We ran HSE06 on MnNiSn (space group P6_3/mmc) and found that its calculated energy gap is 0.00 eV.
We ran HSE06 on a (11-20) slab of Ga5NP3As (space group R3m) (3.8 Å thick) and found that its calculated energy gap is 2.96 eV.
When MgCd2ZnO4 (space group Cmmm) is calculated with PBEsol+U, the calculated energy gap is 0.00 eV.
We ran HSE06 on neptunium diantimonide (NpSb2) (space group Cmce) and found that its calculated energy gap is 0.00 eV.
When ordered Si0.25Ge0.75S2 (space group P1) is calculated with HSE06+D3(BJ), the calculated energy gap is 3.56 eV.
We ran PBEsol on ErFe2Si2 (space group I4/mmm) and found that its calculated energy gap is 0.00 eV.
We ran HSE06 on Ag2HgGeSe2Te2 (space group Fmm2) and found that its calculated energy gap is 0.26 eV.
When a (010) slab of Ba2HgO2Br2 (space group C2/m) (8.5 Å thick) is calculated with HISS+SOC, the calculated energy gap is 4.94 eV.
When a thin (001)-oriented layer of strontium monogermanide (SrGe) (about 10 Å thick, with yttrium in place of the outermost strontium) is calculated with SCAN+rVV10, the calculated energy gap is 0.00 eV.
We ran HSE06 on a thin (11-20)-oriented layer of gadolinium diboride (GdB2) (about 8 Å thick, with hafnium in place of the outermost gadolinium) and found that its calculated energy gap is 0.00 eV.
We ran GW (G0W0@PBEsol) on Zn2CdIn3P3Se3 (space group Cm) and found that its calculated energy gap is 1.40 eV.
We ran PBEsol on TaRh5Ga4 (space group P4/mmm) and found that its calculated energy gap is 0.00 eV.